With DFT-r2SCAN, we obtain for a neutral Cl vacancy in a sheet of TeAsCl (36-atom cell) (remark: doubtful) an ionisation energy of 5.65 eV. Calculations on an AlAs$_{2}$In$_{2}$N(100) slab (I$\bar{4}$m2, No. 119) (5.9 Å film) with DFT-r2SCAN yield an ionisation energy of 4.76 eV. Calculations on a CuO$_{6}$Y$_{3}$(110) slab (P$\bar{1}$, No. 2) (11.5 Å film) with r²SCAN+D3(BJ) yield an ionisation energy of 5.80 eV. Calculations on a thin (010)-oriented layer of ordered Mg$_{0.5}$Hg$_{0.5}$S (about 9 Å thick (on the ordered crystal's own axes), with Cd for the outermost Hg) with DFT (LDA) yield an ionisation energy of 6.11 eV. Calculations on a Cu$_{3}$Nb$_{2}$O$_{8}$(001) slab (P$\bar{1}$, No. 2) (17.3 Å film) with DFT-HSE06 (remark: not the ground state) yield an ionisation energy of 8.63 eV. Calculations on a two-dimensional structure of BiFS (Pnma, No. 62) (3 layers) with HISS+SOC yield an ionisation energy of 6.88 eV. Calculations on a Ba$_{2}$Bi$_{2}$Cd(100) slab (Cmc2$_{1}$, No. 36) (5.0 Å film) with DFT-PBEsol yield an ionisation energy of 2.78 eV. With HISS, we obtain for a Br$_{3}$LiSn(11$\bar{2}$0) slab (R3c, No. 161) (7.2 Å film) an ionisation energy of 6.94 eV. Calculations on the (010) surface of Ga2O3 (Pbcn) (7.5 Å film) with DFT (LDA) yield an ionisation energy of 6.89 eV. With mBEEF, we obtain for an AuC$_{2}$Rb(110) slab (P4/mmm, No. 123) (12.6 Å film) an ionisation energy of 5.04 eV. With DFT-HSE06, we obtain for a Cd$_{4}$STe$_{4}$Zn(11$\bar{2}$0) slab (R3m, No. 160) (8.9 Å film) an ionisation energy of 5.89 eV. With DFT-HSE06, we obtain for a CoCu$_{2}$O$_{2}$S$_{2}$Sr$_{2}$(100) slab (I4/mmm, No. 139) (7.6 Å film) (remark: doubtful) an ionisation energy of 3.96 eV. With DFT-r2SCAN, we obtain for a CdNa$_{2}$S$_{4}$Sn(100) slab (I$\bar{4}$, No. 82) (16.1 Å film) an ionisation energy of 6.25 eV. With DFT-r2SCAN, we obtain for a Ba$_{2}$Cu$_{2}$O$_{3}$(100) slab (C2/m, No. 12) (19.4 Å film) an ionisation energy of 3.47 eV. Calculations on a two-dimensional structure of Ga$_{3}$In$_{3}$SeTe$_{5}$ (Cm, No. 8) (1 layer) with HSE06+D3 (remark: doubtful) yield an ionisation energy of 5.50 eV. With DFT (LDA), we obtain for a Cd$_{3}$S$_{2}$Te(010) slab (Imm2, No. 44) (19.3 Å film) an ionisation energy of 5.45 eV. Calculations on a HOSeY(100) slab (P2$_{1}$/m, No. 11) (10.3 Å film) with r²SCAN+D3(BJ) yield an ionisation energy of 5.50 eV. With rVV10, we obtain for a two-dimensional structure of germanium phosphide (GeP) (R3m, No. 160) (2 layers) (remark: doubtful) an ionisation energy of 5.28 eV. Calculations on a Mg$_{3}$SSe$_{2}$(010) slab (Immm, No. 71) (10.7 Å film) with DFT-PBEsol yield an ionisation energy of 5.22 eV. With DFT-r2SCAN, we obtain for an AlAs$_{2}$B(11$\bar{2}$0) slab (R3m, No. 160) (7.3 Å film) an ionisation energy of 5.38 eV. With WC, we obtain for a (0001)-oriented surface of strontium arsenide (Sr$_{3}$As$_{2}$) (P$\bar{3}$m1, No. 164) (13.5 Å film) an ionisation energy of 2.35 eV. With MS-B86bl, we obtain for the (010) surface of In5P4Sb (Cm) (8.5 Å film) an ionisation energy of 5.03 eV. Calculations on an AuGaS$_{2}$(11$\bar{2}$0) slab (R$\bar{3}$m, No. 166) (3.6 Å film) with r²SCAN+D3(BJ) yield an ionisation energy of 6.39 eV. Calculations on a BrCsO$_{4}$(001) slab (I4$_{1}$/amd, No. 141) (14.8 Å film) with DFT-r2SCAN yield an ionisation energy of 7.65 eV.